Calculated properties

Task: estimate the transition-state theory on rev-vdW-DF2//r2SCAN+rVV10 result for the reaction MoOCl4 → MoOCl3* + Cl* on Ru(0001) surface with a full monolayer of hydrogen adsorbed at fcc sites (1.01 nm² cell, gas at 10 Pa) (remark: this method missed its lab check on sticking probabilities; another reaction may be faster; crowded by its periodic images; the adsorbed molecule is an ion; the saddle may be that of another motion).
Answer: Arrhenius activation energy of the reaction from the adsorbed state (250 °C) 0.72 eV, log10 of the rate constant of the reaction from the adsorbed state in s⁻¹ (250 °C) 5.6 and log10 of the forward rate per site in s⁻¹, ignoring the reverse reaction (250 °C) 0.0

Q: What does transition-state theory on HSE06-D3(BJ)//r2SCAN+rVV10 give for the reaction O-H* + ZnEt2 → O-ZnEt* + C2H6 (ZnEt2 = diethylzinc) at a full inhibitor layer of aniline (bound by aniline + OH* → C6H6N* + H2O; 4.5 per nm²) on amorphous Al₂O₃ surface with an OH density of 7.2 nm⁻² (1.11 nm² cell, gas at 10 Pa) (remark: not checked against measurements; one patch of a glass that a learned potential made; the slab has a lower form; with estimated vibrations)?
A: The Arrhenius activation energy of the reaction from the adsorbed state (250 °C) is 1.90 eV, the log10 of the rate constant of the reaction from the adsorbed state in s⁻¹ (250 °C) is -6.6, the log10 of the reverse rate constant in s⁻¹ (250 °C) is -13.1 and the log10 of the reaction probability per collision (250 °C) is -19.9.

Q: What does transition-state theory on rev-vdW-DF2//r2SCAN+rVV10 give for the reaction Ru(EtCp)2 → C14H17Ru* + H* (by C-H scission; Ru(EtCp)2 = bis(ethylcyclopentadienyl)ruthenium) at a full inhibitor layer of butyl(dimethylamino)dimethylsilane (bound by SiMe2(nBu)(NMe2) → SiC8H20N* + ½ H2; 1.3 per nm²) on bare Cu(111) (1.48 nm² cell, gas at 10 Pa) (remark: not checked against measurements; an unconfirmed saddle; with estimated vibrations)?
A: The Arrhenius activation energy of the reaction from the adsorbed state (250 °C) is 1.73 eV, the log10 of the rate constant of the reaction from the adsorbed state in s⁻¹ (250 °C) is -2.8, the log10 of the reverse rate constant in s⁻¹ (250 °C) is 2.4 and the log10 of the reaction probability per collision (250 °C) is -14.7.

Task: estimate the transition-state theory on r2SCAN+rVV10 result for the reaction Hf(NMe2)4 → C8H23HfN4* + H* (by C-H scission; Hf(NMe2)4 = tetrakis(dimethylamido)hafnium) at a full inhibitor layer of benzoic acid (bound by PhCOOH → C7H5O2* + ½ H2; 2.0 per nm²), less one molecule per cell, on clean (110) facet of W (1.48 nm² cell, gas at 10 Pa) (remark: not checked against measurements; with estimated vibrations).
Answer: Arrhenius activation energy of the reaction from the adsorbed state (250 °C) 0.30 eV, log10 of the prefactor of the reaction from the adsorbed state in s⁻¹ (250 °C) 13.1, log10 of the rate constant of the reaction from the adsorbed state in s⁻¹ (250 °C) 10.2, log10 of the reverse rate constant in s⁻¹ (250 °C) 8.2 and log10 of the reaction probability per collision (250 °C) 0.0

Task: estimate the transition-state theory on ωB97M-V//r2SCAN+rVV10 result for the reaction [C6H6N]* + HfCp(OMe)3 → OMe* + [C6H6N]Hf(C5H5)(OMe)2 (HfCp(OMe)3 = (cyclopentadienyl)trimethoxohafnium) at a full inhibitor layer of aniline (bound by aniline + OH* → C6H6N* + H2O; 4.2 per nm²) on amorphous HfO₂ surface with an OH density of 6.7 nm⁻² (1.19 nm² cell, gas at 10 Pa) (remark: not checked against measurements; one patch of a glass that a learned potential made; with estimated vibrations).
Answer: Arrhenius activation energy of the reaction from the adsorbed state (250 °C) 1.36 eV, log10 of the rate constant of the reaction from the adsorbed state in s⁻¹ (250 °C) -5.7, log10 of the reverse rate constant in s⁻¹ (250 °C) -0.7 and log10 of the reaction probability per collision (250 °C) -17.2

Q: What does transition-state theory on ωB97M-V//r2SCAN+rVV10 give for the reaction O-H* + GaMe3 → O-GaMe2* + CH4 (GaMe3 = trimethylgallium) at a full inhibitor layer of (dimethylamino)trimethylsilane (bound by SiMe3(NMe2) + H* → SiC3H9* + C2H7N; 2.8 per nm²) on amorphous SiO₂ surface with an OH density of 4.1 nm⁻² (1.45 nm² cell, gas at 10 Pa) (remark: not checked against measurements; one patch of a glass that a learned potential made; the slab has a lower form; with estimated vibrations)?
A: The Arrhenius activation energy of the reaction from the adsorbed state (250 °C) is 1.55 eV, the log10 of the rate constant of the reaction from the adsorbed state in s⁻¹ (250 °C) is -6.0, the log10 of the reverse rate constant in s⁻¹ (250 °C) is -8.0 and the log10 of the reaction probability per collision (250 °C) is -17.2.

Task: estimate the transition-state theory on rev-vdW-DF2//r2SCAN+rVV10 result for the reaction ZrCp(NMe2)3 → Zr(C5H5)(NMe2)2* + NMe2* (ZrCp(NMe2)3 = (cyclopentadienyl)tris(dimethylamido)zirconium) at a full inhibitor layer of aniline (bound by aniline → C6H6N* + ½ H2; 4.5 per nm²) on bare TiN(100) (1.78 nm² cell, gas at 10 Pa) (remark: not checked against measurements; from a constrained structure, not a true saddle; its electronic state is in doubt; the inhibitors move aside, over an unknown barrier; with estimated vibrations).
Answer: Arrhenius activation energy of the reaction from the adsorbed state (250 °C) 5.07 eV and log10 of the rate constant of the reaction from the adsorbed state in s⁻¹ (250 °C) -40.8

Task: estimate the transition-state theory on rev-vdW-DF2//r2SCAN+rVV10 result for the reaction [C2H3O2]* + HfCl4 → Cl* + [C2H3O2]HfCl3* at a full inhibitor layer of acetic acid (bound by AcOH + OH* → C2H3O2* + H2O; 4.5 per nm²), less one molecule per cell, on hydroxylated monoclinic ZrO₂ (1̄11) surface with a bridging OH density of 4.5 nm⁻² (1.33 nm² cell, gas at 10 Pa) (remark: not checked against measurements; a higher saddle may lie on the way; an unconfirmed saddle; with estimated vibrations).
Answer: Arrhenius activation energy of the reaction from the adsorbed state (250 °C) 0.31 eV, log10 of the rate constant of the reaction from the adsorbed state in s⁻¹ (250 °C) 10.1 and log10 of the forward rate per site in s⁻¹, ignoring the reverse reaction (250 °C) 4.1

Q: What does transition-state theory on optB88-vdW//r2SCAN+rVV10 give for the reaction O-H* + RuCp2 → O-Ru(C5H5)* + CpH (RuCp2 = bis(cyclopentadienyl)ruthenium) on Si(100)-(2×1) surface with one OH and one H per dimer and all OH groups aligned on one side of the row (1.18 nm² cell, gas at 10 Pa) (remark: r2SCAN+rVV10 missed its lab check on sticking probabilities; with estimated vibrations)?
A: The Arrhenius activation energy of the reaction from the adsorbed state (250 °C) is 1.91 eV, the log10 of the rate constant of the reaction from the adsorbed state in s⁻¹ (250 °C) is -6.0, the log10 of the reverse rate constant in s⁻¹ (250 °C) is 4.7 and the log10 of the reaction probability per collision (250 °C) is -15.0.

Q: What does transition-state theory on optB88-vdW//r2SCAN+rVV10 give for the reaction C5H7O2* + H2 → Hacac + H* at a full inhibitor layer of acetylacetone (enol) (bound by Hacac + OH* → C5H7O2* + H2O; 2.5 per nm²) on amorphous-like RuO₂ layer on Ru(0001) with 3.8 surface OH per nm² (modelling Ru's native oxide) (1.57 nm² cell, gas at 10 Pa) (remark: r2SCAN+rVV10 missed its lab check on layers' densities and losses; its electronic state is in doubt; may be too slow, as its settled product isn't used; one patch of a glass that a learned potential made)?
A: The Arrhenius activation energy of the reaction from the adsorbed state (250 °C) is 1.34 eV, the log10 of the rate constant of the reaction from the adsorbed state in s⁻¹ (250 °C) is -0.4, the log10 of the reverse rate constant in s⁻¹ (250 °C) is 6.4, the Arrhenius activation energy of desorption of the gaseous product (250 °C) is 1.45 eV, the log10 of the rate constant of desorption of the gaseous product in s⁻¹ (250 °C) is 4.0 and the log10 of the reaction probability per collision (250 °C) is -15.2.

Task: estimate the transition-state theory on rev-vdW-DF2//r2SCAN+rVV10 result for the reaction MoO2(acac)2 → C10H13MoO6* + H* (by C-H scission, on the surface's metal atoms; MoO2(acac)2 = bis(acetylacetonato)dioxomolybdenum) on distorted bare cubic TaN(100) surface (1.54 nm² cell, gas at 10 Pa) (remark: this method missed its lab check on sticking probabilities; a structure isn't fully relaxed; crowded by its periodic images; its electronic state is in doubt; other bonds change too; the adsorbed molecule has a nearly broken bond; the ideal slab's distortion is peculiar to this cell).
Answer: Arrhenius activation energy of the reaction from the adsorbed state (250 °C) 0.37 eV and log10 of the rate constant of the reaction from the adsorbed state in s⁻¹ (250 °C) 8.4

Q: What does transition-state theory on rev-vdW-DF2//r2SCAN+rVV10 give for the reaction O-[C3H9Si]* + TiCl4 → O-TiCl3* + [C3H9Si]Cl at a full inhibitor layer of (dimethylamino)trimethylsilane (bound by SiMe3(NMe2) + H* → SiC3H9* + C2H7N; 3.4 per nm²) on amorphous TiO₂ surface with an OH density of 4.1 nm⁻² (1.46 nm² cell, gas at 10 Pa) (remark: not checked against measurements; one patch of a glass that a learned potential made; with estimated vibrations)?
A: The Arrhenius activation energy of the reaction from the adsorbed state (250 °C) is 1.31 eV, the log10 of the rate constant of the reaction from the adsorbed state in s⁻¹ (250 °C) is 0.5, the log10 of the reverse rate constant in s⁻¹ (250 °C) is -0.2 and the log10 of the reaction probability per collision (250 °C) is -11.7.